With transition-state theory on CCSD(T)//PBE0-D3(BJ), we obtain for the gas-phase reaction SiH2(NMe2)2 + H2O → SiH(NMe2)2(OH) + H2 (remark: not checked against measurements; the barrier from the reactants' complex may be much higher) a log10 of the rate per molecule in s⁻¹ at a co-reactant partial pressure of 100 Pa and 200 °C of -12.1, a log10 of the rate per molecule in s⁻¹ at a co-reactant partial pressure of 100 Pa and 300 °C of -9.7 and a log10 of the rate per molecule in s⁻¹ at a co-reactant partial pressure of 100 Pa and 400 °C of -7.9.